| crystal | symmetry | case | observed | theory | remark | result |
|---|---|---|---|---|---|---|
| cubic Cs3Sb | - | (110) biaxial strain, ε = +2.4% | unstrained Cs3Sb (cubic, Fm-3m): density 4.4 g/cm³ | DFT (PBE) | - | density 4.090 g/cm³; mean distance to the nearest neighbour 4.036 Å; shortest distance from Sb to its first shell of neighbours 4.028 Å; longest distance from Sb to its first shell of neighbours 4.162 Å; strain normal to the (110) plane -1.355 % |
| hexagonal Ni3Fe3Sn2 | P-6m2 | - | - | DFT (PBEsol) | - | density 9.400 g/cm³; mean distance to the nearest neighbour 2.514 Å; lattice constant a 5.256 Å; lattice constant c 4.289 Å; mean distance from the Ni site to its 12 nearest neighbours 2.618 Å |
| rock-salt NaCl | Fm-3m | - | density 2.17 g/cm³ (rock salt), a = 5.64 Å | DFT (PBE) | - | density 2.105 g/cm³; mean distance to the nearest neighbour 2.846 Å; lattice constant a 5.692 Å; mean distance from the Cl site to its 6 nearest neighbours 2.846 Å |
| trigonal CoAuZn3 | P3m1 | - | - | DFT-LDA | - | density 10.43 g/cm³; mean distance to the nearest neighbour 2.426 Å; lattice constant a 4.065 Å; lattice constant c 5.032 Å; mean distance from the Zn site to its first shell of neighbours 2.603 Å |
| PbCl2 | P63mc | - | PbCl2 (Pnma): density 5.85 g/cm³ (293 K) | rev-vdW-DF2 | - | density 5.074 g/cm³; mean distance to the nearest neighbour 2.922 Å; lattice constant a 4.404 Å; lattice constant c 10.84 Å; mean distance from the Cl site to its 3 nearest neighbours 2.925 Å |
| rhombohedral RhAl3 | R-3m | - | - | r2SCAN meta-GGA | - | density 5.079 g/cm³; mean distance to the nearest neighbour 2.603 Å; lattice constant a 2.883 Å; lattice constant c 25.05 Å; mean distance from the Rh site to its 6 nearest neighbours 2.535 Å |
| hexagonal BiNbTe4 | P-6m2 | - | - | PBE+D3(BJ) | - | density 8.092 g/cm³; mean distance to the nearest neighbour 2.968 Å; lattice constant a 3.660 Å; lattice constant c 14.37 Å; mean distance from the Nb site to its 6 nearest neighbours 2.791 Å |
| tetragonal CdNiF4 | P4/mmm | - | - | DFT-LDA | not the ground state | density 6.215 g/cm³; mean distance to the nearest neighbour 2.167 Å; lattice constant a 3.580 Å; lattice constant c 5.151 Å; mean distance from the Ni site to its 8 nearest neighbours 2.147 Å |
| orthorhombic AuBiH4 | Cmmm | - | - | PBE+D3(BJ) | - | density 8.990 g/cm³; mean distance to the nearest neighbour 1.862 Å; lattice constant a 6.541 Å; lattice constant b 7.315 Å; lattice constant c 3.165 Å; mean distance from the H site to its first shell of neighbours 2.049 Å |
| trigonal PtSeS | P-3m1 | - | - | PBE+D3(BJ) | - | density 9.198 g/cm³; mean distance to the nearest neighbour 2.461 Å; lattice constant a 3.673 Å; lattice constant c 9.460 Å; mean distance from the Pt site to its 6 nearest neighbours 2.461 Å |
| tetragonal Al4P2AsSb | P-42m | - | - | DFT (PBE) | - | density 3.216 g/cm³; mean distance to the nearest neighbour 2.458 Å; lattice constant a 5.738 Å; lattice constant c 5.747 Å; mean distance from the Al site to its 4 nearest neighbours 2.488 Å |
| hexagonal Ni2In | P6_3/mmc | - | a = 4.18, c = 5.15 Å (NiAs type, composition may deviate from nominal) | r2SCAN meta-GGA | - | density 9.412 g/cm³; mean distance to the nearest neighbour 2.508 Å; lattice constant a 4.269 Å; lattice constant c 5.191 Å; mean distance from the Ni site to its first shell of neighbours 2.717 Å |
| trigonal WMo3N4 | P3m1 | ordered, space group P3m1, 12% unlike pairs | - | DFT-LDA | - | density 11.30 g/cm³; mean distance to the nearest neighbour 2.133 Å; lattice constant a 2.818 Å; lattice constant c 22.55 Å |
| tetragonal KLiZrN2 | P-4m2 | - | - | DFT (PBE) | - | density 3.070 g/cm³; mean distance to the nearest neighbour 2.263 Å; lattice constant a 3.798 Å; lattice constant c 6.199 Å; mean distance from the Zr site to its 4 nearest neighbours 2.104 Å |
| monoclinic NbPtSe4 | P2/m | - | - | PBE+D3(BJ) | - | density 7.816 g/cm³; mean distance to the nearest neighbour 2.553 Å; lattice constant a 5.661 Å; lattice constant b 3.628 Å; lattice constant c 6.247 Å; β of the conventional cell 90.78 ° |
| cubic HfN | F-43m | at p = 5 GPa | HfN (NaCl type, Fm-3m) at ambient pressure: density 13.8 g/cm³ (X-ray density) | DFT (PBEsol) | - | density 11.39 g/cm³; mean distance to the nearest neighbour 2.089 Å; shortest distance from Hf to another atom 2.089 Å |
| trigonal W2S3Se | P-3m1 | - | - | PBE+D3(BJ) | - | density 8.344 g/cm³; mean distance to the nearest neighbour 2.430 Å; lattice constant a 3.184 Å; lattice constant c 24.61 Å; mean distance from the W site to its 6 nearest neighbours 2.440 Å |
| tetragonal In2NP | P-4m2 | - | - | DFT (PBE) | - | density 5.471 g/cm³; mean distance to the nearest neighbour 2.326 Å; lattice constant a 3.895 Å; lattice constant c 5.494 Å; mean distance from the In site to its 4 nearest neighbours 2.390 Å |
| TlSe-type TlInS2 | I4/mcm | - | - | r2SCAN meta-GGA | - | density 6.090 g/cm³; mean distance to the nearest neighbour 2.711 Å; lattice constant a 7.900 Å; lattice constant c 6.699 Å; mean distance from the S site to its 2 nearest neighbours 2.499 Å |
| tetragonal EuAl4 | I4/mmm | - | density 3.997 g/cm³ (X-ray density), a = 4.396, c = 11.17 Å (BaAl4 type) | DFT (PBEsol) | - | density 4.224 g/cm³; mean distance to the nearest neighbour 2.714 Å; lattice constant a 4.274 Å; lattice constant c 11.18 Å; mean distance from the Eu site to its 16 nearest neighbours 3.396 Å |
| PtLiAu2 | P2/m | - | - | DFT (PBEsol) | - | density 15.93 g/cm³; mean distance to the nearest neighbour 2.728 Å; lattice constant a 4.901 Å; lattice constant b 2.788 Å; lattice constant c 13.64 Å; β of the conventional cell 91.63 ° |
| tetragonal ScCoGa5 | P4/mmm | - | - | DFT (PBE) | - | density 6.574 g/cm³; mean distance to the nearest neighbour 2.577 Å; lattice constant a 4.148 Å; lattice constant c 6.643 Å; mean distance from the Sc site to its 12 nearest neighbours 2.906 Å |
| GeC7 | P-43m | -0.5% biaxial strain in the (001) plane | - | DFT (PBE) | - | density 4.526 g/cm³; mean distance to the nearest neighbour 1.651 Å; shortest distance from Ge to its first shell of neighbours 1.821 Å; longest distance from Ge to its first shell of neighbours 1.821 Å; strain normal to the (001) plane 0.214 % |
| cubic NbAl12 | Im-3 | - | - | DFT (PBEsol) | - | density 3.137 g/cm³; mean distance to the nearest neighbour 2.754 Å; lattice constant a 7.613 Å; mean distance from the Nb site to its 12 nearest neighbours 2.754 Å |
| hexagonal MnB2 | P6/mmm | - | density 5.3 g/cm³, a = 3.009, c = 3.037 Å (hexagonal) | DFT (PBE) | not the ground state | density 5.581 g/cm³; mean distance to the nearest neighbour 1.906 Å; lattice constant a 2.988 Å; lattice constant c 2.945 Å; mean distance from the Mn site to its 12 nearest neighbours 2.268 Å |
| monoclinic SnSi7 | Cm | - | - | r2SCAN meta-GGA | - | density 3.016 g/cm³; mean distance to the nearest neighbour 2.381 Å; lattice constant a 14.66 Å; lattice constant b 3.922 Å; lattice constant c 6.808 Å; β of the conventional cell 117.5 ° |
| hexagonal TaN | P6_3mc | - | TaN (phase not stated): density 13.8 g/cm³ (given as specific gravity) | r2SCAN meta-GGA | - | density 12.50 g/cm³; mean distance to the nearest neighbour 1.962 Å; lattice constant a 3.134 Å; lattice constant c 6.087 Å; mean distance from the Ta site to its 4 nearest neighbours 2.072 Å |
| TiHfO4 | Pnc2 | - | TiHfO4 (Pbcn): density 7.21 g/cm³ | DFT (PBEsol) | - | density 7.222 g/cm³; mean distance to the nearest neighbour 1.910 Å; lattice constant a 5.009 Å; lattice constant b 4.742 Å; lattice constant c 5.621 Å; mean distance from the Ti site to its 6 nearest neighbours 1.993 Å |
| monoclinic Ga3PAs2 | Cm | ordered, space group Cm, 50% unlike pairs | - | DFT (PBEsol) | - | density 4.958 g/cm³; mean distance to the nearest neighbour 2.396 Å; lattice constant a 20.52 Å; lattice constant b 3.950 Å; lattice constant c 6.839 Å; β of the conventional cell 109.5 ° |
| tetragonal Cd2ZnN2 | I4/mmm | - | - | DFT (PBEsol) | - | density 7.303 g/cm³; mean distance to the nearest neighbour 2.064 Å; lattice constant a 3.377 Å; lattice constant c 12.69 Å; mean distance from the Cd site to its 5 nearest neighbours 2.404 Å |
| PbAs2O6 | P-31m | - | density 6.42 g/cm³ (288 K, specific gravity 15/15 C, crystalline salt), a = 4.87, c = 5.49 Å (PbSb2O6 type) | DFT (PBEsol) | - | density 6.538 g/cm³; mean distance to the nearest neighbour 1.932 Å; lattice constant a 4.925 Å; lattice constant c 5.478 Å; mean distance from the Pb site to its 6 nearest neighbours 2.537 Å |
| cubic BaSrNb2O6 | Fm-3m | (001) biaxial strain, ε = -0.75% | - | DFT (PBE) | - | density 6.224 g/cm³; mean distance to the nearest neighbour 2.202 Å; shortest distance from Nb to its first shell of neighbours 2.029 Å; longest distance from Nb to its first shell of neighbours 2.053 Å; strain normal to the (001) plane 0.413 % |